First-principles data

Compound & Case & Theory & Remark & Result \\
\hline
aqueous equilibrium [Au(SO4)(H2O)]⁻ + SO4²⁻ ⇌ [Au(SO4)2]³⁻ + H2O & ligand, in any protonation state: sulfate & r²SCAN-D4/SMD//B3LYP-D4 with 12 explicit outer waters & the same calculation in ωB97M-V/SMD missed its lab check; the method's mean absolute error on like measurements is 2.9 log units & log10 of the binding constant at 25 °C -4.0 \\
solution equilibrium [Sc(H2O)7]^3+ + C10H12N2O8^4- <=> [Sc(C10H12N2O8)(H2O)]^- + 6 H2O (water as solvent) & ligand, in any protonation state: ethylenediaminetetraacetate & ωB97M-V/SMD//B3LYP-D4 with 12 explicit outer waters & this method missed its lab check; the method's mean absolute error on like measurements is 2.5 log units; a structure keeps a stray imaginary mode & log10 of the binding constant at 25 °C 41.5; standard Gibbs energy of reaction at 25 °C -236.7 kJ/mol \\
solution equilibrium [Ce(H2O)8]^3+ + C6H12NO4^- <=> [Ce(C6H12NO4)(H2O)4]^2+ + 4 H2O with water as the solvent & ligand, in any protonation state: bicinate & PBE0-D3(BJ)/SMD//B3LYP-D4 with 12 explicit outer waters & the same calculation in ωB97M-V/SMD missed its lab check; the method's mean absolute error on like measurements is 3.3 log units & log10 of the binding constant at 25 °C 10.4 \\
reaction [Mo(H2O)6]³⁺ + H3SiO4⁻ ⇌ [Mo(H3SiO4)(H2O)5]²⁺ + H2O in aqueous solution & ligand, in any protonation state: silicate & LC-ωPBE-D3(BJ)/SMD//B3LYP-D4 with no outer waters & the same calculation in ωB97M-V/SMD missed its lab check; the method's mean absolute error on like measurements is 10.4 log units & log10 of the binding constant at 25 °C 19.0 \\
the aqueous equilibrium [Pt(C2H7NO)(H2O)2]²⁺ + C2H7NO ⇌ [Pt(C2H7NO)2]²⁺ + 2 H2O & ligand, in any protonation state: ethanolamine & PBE0-D3(BJ)/SMD//B3LYP-D4 with no outer waters & the same calculation in ωB97M-V/SMD missed its lab check; the method's mean absolute error on like measurements is 10.0 log units & log10 of the binding constant at 25 °C 18.1 \\
the aqueous equilibrium [Fe(C2H3O2)2(H2O)4]⁺ + C2H3O2⁻ ⇌ [Fe(C2H3O2)3(H2O)3] + H2O & ligand, in any protonation state: acetate & ωB97M-V/SMD//B3LYP-D4 with no outer waters & this method missed its lab check; the method's mean absolute error on like measurements is 9.3 log units & log10 of the binding constant at 25 °C 9.8; standard Gibbs energy of reaction at 25 °C -56.1 kJ/mol \\
Br⁻ coordination to aqueous [RuBr(H2O)5]²⁺ forming [RuBr2(H2O)4]⁺ and releasing H2O & - & ωB97M-V/C-PCM//B3LYP-D4 with no outer waters & the same calculation in ωB97M-V/SMD missed its lab check & log10 of the binding constant at 25 °C 12.2 \\
the aqueous equilibrium [Mo(H2O)6]³⁺ + SO4²⁻ ⇌ [Mo(SO4)(H2O)5]⁺ + H2O & ligand, in any protonation state: sulfate & ωB97M-V/SMD//B3LYP-D4 with 12 explicit outer waters & this method missed its lab check; the method's mean absolute error on like measurements is 2.5 log units & log10 of the binding constant at 25 °C 9.3; standard Gibbs energy of reaction at 25 °C -53.1 kJ/mol \\
the aqueous equilibrium [Ru(C2H8N2)2(H2O)2]³⁺ + C2H8N2 ⇌ [Ru(C2H8N2)3]³⁺ + 2 H2O & ligand, in any protonation state: ethylenediamine & ωB97M-V/SMD//B3LYP-D4 with 12 explicit outer waters & this method missed its lab check; the method's mean absolute error on like measurements is 2.5 log units; a structure keeps a stray imaginary mode & log10 of the binding constant at 25 °C 15.2; standard Gibbs energy of reaction at 25 °C -86.8 kJ/mol \\
the aqueous equilibrium [Pb(CH2N5)(H2O)4]⁺ + CH2N5⁻ ⇌ [Pb(CH2N5)2(H2O)3] + H2O & ligand, in any protonation state: 5-aminotetrazolate & PBE0-D3(BJ)/SMD//B3LYP-D4 with 12 explicit outer waters & the same calculation in ωB97M-V/SMD missed its lab check; the method's mean absolute error on like measurements is 3.3 log units & log10 of the binding constant at 25 °C -0.4 \\
reaction of [Au(C2H5NO2)(OH)(H2O)2]²⁺ with C2H4NO2⁻ in water to give [Au(C2H4NO2)2]⁺ and 3 H2O & ligand, in any protonation state: glycinate & DLPNO-CCSD(T)/CBS//B3LYP-D4 plus ωB97M-V/SMD solvation with no outer waters & the same calculation in ωB97M-V/SMD missed its lab check; the method's mean absolute error on like measurements is 9.5 log units & log10 of the binding constant at 25 °C 38.8 \\
reaction [Ru(C3H4N2)2(H2O)4]³⁺ + C3H4N2 ⇌ [Ru(C3H4N2)3(H2O)3]³⁺ + H2O in aqueous solution & ligand, in any protonation state: imidazole & PBE0-D3(BJ)/SMD//B3LYP-D4 with no outer waters & the same calculation in ωB97M-V/SMD missed its lab check; the method's mean absolute error on like measurements is 10.0 log units & log10 of the binding constant at 25 °C 10.9 \\
reaction [Rh(H2O)6]³⁺ + C2H3N3 ⇌ [Rh(C2H3N3)(H2O)5]³⁺ + H2O in aqueous solution & ligand, in any protonation state: 1,2,4-triazole & PBE0-D3(BJ)/SMD//B3LYP-D4 with 12 explicit outer waters & the same calculation in ωB97M-V/SMD missed its lab check; the method's mean absolute error on like measurements is 3.3 log units & log10 of the binding constant at 25 °C 10.1 \\
ligand exchange in water ([Pb(H3SiO4)(H2O)3]⁺ + H3SiO4⁻ ⇄ [Pb(H3SiO4)2(H2O)2] + H2O) & ligand, in any protonation state: silicate & r²SCAN-D4/SMD//B3LYP-D4 with 12 explicit outer waters & the same calculation in ωB97M-V/SMD missed its lab check; the method's mean absolute error on like measurements is 2.9 log units & log10 of the binding constant at 25 °C 3.9 \\
reaction [Rh(H2O)6]³⁺ + C3H4N2 ⇌ [Rh(C3H4N2)(H2O)5]³⁺ + H2O in aqueous solution & ligand, in any protonation state: imidazole & ωB97M-V/SMD//B3LYP-D4 with 12 explicit outer waters plus a DLPNO-CCSD(T) correction found without them & the same calculation in ωB97M-V/SMD missed its lab check; the method's mean absolute error on like measurements is 2.3 log units & log10 of the binding constant at 25 °C 13.3 \\
displacement of 2 H2O from [Ba(H2O)9]²⁺ by F⁻ to yield [BaF(H2O)7]⁺ in water & - & LC-ωPBE-D3(BJ)/SMD//B3LYP-D4 with no outer waters & the same calculation in ωB97M-V/SMD missed its lab check; the method's mean absolute error on like measurements is 10.4 log units & log10 of the binding constant at 25 °C 8.2 \\